amorphous Ga-Zn oxide (Ga:Zn = 1:1), O atom (bonded to 2 Ga and 1 Zn; 3.72 Å from the defect) at an O vacancy (charge +2; the missing O was bonded to 3 Ga; nearest metals Ga at 1.8 Å, Ga at 1.8 Å, Ga at 2.3 Å, Zn at 3.3 Å and Zn at 3.4 Å) | HSE06 on r2SCAN geometries (remark: such values missed their lab check; a learned potential made the glass; includes a lasting rearrangement of the glass) | ¹⁷O NMR quadrupolar coupling parameter C_Q 4.93 MHz
OH⁻-mediated Si–O bond scission in the SiO2 model cluster Si(OH)F2-OSiH3 in water, 6 extra explicit H2O, [etchant] = 1 M, associative pathway | r2SCAN-D4/SMD//B3LYP-D4 (remark: this method missed its lab check) | maximum Gibbs energy rise from the reactants or any minimum to a later transition state at 25 °C 52.4 kJ/mol | per-bond log10 TST rate (rate in s⁻¹) for 1 M etchant at T = 25 °C 3.6
indium antimonide (InSb), Cd_In | HSE06 hybrid DFT | closest cadmium–antimony distance, charge state -1 2.79 Å | off-centre displacement of the Cd atom at charge -1 0.01 Å
Si(001)-2×1 surface without adsorbates, band of the Ge-Si stretch of SiH bonded to two Cl and Ge (one mode per cell) at the reacting site after the step SiH2Cl2(g) → SiHCl2* + H* (at the two atoms of one dimer (bare Ge and bare Ge)), cell area 2.4 nm² | rev-vdW-DF2 (remark: the product may have lower forms) | mean length of the bonds involved in the stretch 2.372 Å
zinc oxide (ZnO), N_O, charge-neutral paramagnetic centers with 1 unpaired electron, N_def = 1×10^20 cm^-3 | HSE06 (partly with r2SCAN force constants) + T-matrix and Boltzmann transport (remark: the same calculation in r2SCAN missed its lab check; leaves out scattering by the defect's spin or reorientation; the change in the bonds probably reaches beyond the atoms calculated) | mean defect-induced phonon scattering rate at 1.5 THz 12 ns⁻¹ | mean defect-induced phonon scattering rate at 2 THz 27 ns⁻¹ | mean defect-induced phonon scattering rate at 3 THz 28 ns⁻¹ | mean defect-induced phonon scattering rate at 4 THz 16 ns⁻¹
gas-phase dissociative attachment (e + MoCl5(SH) → SH⁻ + MoCl5) | CCSD(T)//ωB97X-D3(BJ) (remark: not checked against measurements; some of this molecule's thresholds have a large triples correction) | 0 K thermochemical limit for the reaction -1.40 eV
gas-phase TaHI4···BH3 adduct formed prior to ligand exchange to TaH2I3 and BH2I, 2S+1 = 1 | PBE0-D3(BJ)//ωB97X-D3(BJ) (remark: not checked against measurements) | enthalpy relative to the separated reactants at 298 K -153.5 kJ/mol
germanium dangling bond back-bonded to three germanium atoms near the interface of GeO2 with Ge(001), 1.5 Å into the Ge from interface 2, total charge 0, reaction: Ge• + H2 → Ge-H + H | HISS (remark: one path at one site in one model; not checked against measurements) | ΔE(∞), reactants and products each at infinite separation 1.34 eV
InGaZnO4 (R3m) with Ta on 11.1% of the Ga sites (1.4×10²¹ cm⁻³), crystal with Ga and Zn in separate layers, periodic array of neutral dopants, at the undoped r2SCAN lattice, site symmetry m, no spin-orbit coupling | TASK on r2SCAN geometries (remark: the same calculation in HSE06 missed its lab check; another form is close in energy, and other methods may prefer it) | calculated band gap change of the undoped host at the same electron concentration in a jellium background -0.064 eV | upward shift of the absorption onset energy (pristine host, same electron density, uniform neutralising background) 1.755 eV | electron optical effective mass (undoped host, same electron concentration, jellium background) 0.624 m_e | unscreened ω_p of the jellium-compensated pristine host at equal electron concentration 2.45 eV
the aqueous cleavage of the Si-Si bond of SiH2(SiH3)-SiH3 (a cluster model of silicon) by water, 6 further explicit waters, in pure water, direct path with no adduct | r2SCAN-D4/SMD//B3LYP-D4 (remark: this method missed its lab check) | reactant-complex free energy at 25 °C, referenced to the free reactants 23.6 kJ/mol | G(TS1) − G(separated reactants), Si-O forms, Si-Si breaks, 2 H transfers, 25 °C 115.3 kJ/mol | Gibbs free energy of the intermediate (bond cleaved, new group on the central atom) relative to the separated reactants at 25 °C 102.8 kJ/mol | relative free energy of the product complex (PC) at 25 °C, with the sum of the isolated reactants set to zero -33.7 kJ/mol
cyclo[C(CH2O)CHCHCHCH]* → cyclo[C(CH2)CHCHCHCH]* + O* on Ir(100) | harmonic transition-state theory on r2SCAN+rVV10//rev-vdW-DF2 (remark: the same calculation in rev-vdW-DF2 missed its lab check on barriers; the barrier may be too low, as DFT didn't follow the whole path) | 200 °C forward rate constant, log10(k/s⁻¹) 2.8 | 300 °C forward rate constant, log10(k/s⁻¹) 4.7 | 400 °C forward rate constant, log10(k/s⁻¹) 6.0 | log10 k_b (s⁻¹ per site, unit coverages) at 300 °C 1.8
tetragonal InAlP2 (No. 115), Sr_In | DD-RSH-CAM | closest strontium–phosphorus distance, charge state +2 2.88 Å | off-centre displacement of the Sr atom at charge +2 0.82 Å | closest strontium–phosphorus distance, charge state 0 2.80 Å | off-centre displacement of the Sr atom at charge 0 0.36 Å | closest strontium–phosphorus distance, charge state -1 2.79 Å | off-centre displacement of the Sr atom at charge -1 0.02 Å
BaTiO3 in the perovskite structure with 1 Na and 1 F substituting for Ba and O, respectively, per 8 f.u., lowest-energy configuration found, zero stress, space group Cm, pseudocubic axes with a ≤ b ≤ c | DFT-LDA (remark: the same calculation in PBEsol on the r2SCAN+rVV10 structure missed its lab check; functionals give different space groups) | optical dielectric constant along the a axis 6.25 | clamped-ion permittivity along the b axis 6.25 | optical-frequency dielectric constant for E ∥ c 5.66
OH⁻-mediated Sn–O bond scission in the SnO2 model cluster Sn(OH)3-OSn(OH)3 in water, microsolvated by 3 additional H2O, c(etchant) = 1 mol/L, bond hydrolysis | LC-ωPBE-D3(BJ)/SMD//B3LYP-D4 (remark: this method missed its lab check; the metal has fewer neighbors than in many solids, so may react far more easily than its film; the metal may hold too few waters; ωB97M-V's barriers on metals are below measured ones; forms with a further bridge, which can be much lower, were left out) | maximum Gibbs energy rise from the reactants or any minimum to a later transition state at 25 °C 45.9 kJ/mol | per-bond log10 TST rate (rate in s⁻¹) for 1 M etchant at T = 25 °C 4.7
wurtzite AlN(0001) capacitor with short-circuited Al(111) electrodes, single-domain film of 12 cation layers, sharp interfaces, fcc Al electrodes strained to the film lattice, layer 1 at the interface P points away from | r2SCAN+rVV10 (remark: not checked against measurements; an electrode reconstructed) | out-of-plane polar cation–anion displacement δ_z in cation plane 1 0.58 Å | out-of-plane polar cation–anion displacement δ_z in cation plane 2 0.59 Å | out-of-plane polar cation–anion displacement δ_z in cation plane 3 0.59 Å | out-of-plane polar cation–anion displacement δ_z in cation plane 4 0.59 Å | out-of-plane polar cation–anion displacement δ_z in cation plane 5 0.59 Å | out-of-plane polar cation–anion displacement δ_z in cation plane 6 0.59 Å
TS geometry for migration of atomic fluorine into Mo(111), 1.9 F/nm², most stable surface site ↔ most stable subsurface site within the top 2.15 Å | rev-vdW-DF2 | F height above the topmost atoms of the clean surface -0.93 Å | d_min(F–Mo) 1.99 Å | partial charge on F from Bader analysis -0.76 e